[r2SCAN+rVV10] bare Pt(111), reaction MoCl5 → MoCl4* + Cl* (dissociative adsorption), 1.07 nm² cell (remark: its electronic state is in doubt): d(Mo–Cl) at the TS (bond cleaved) = 3.59 Å, lower bound on the imaginary vibrational wavenumber of the transition state = 48 cm-1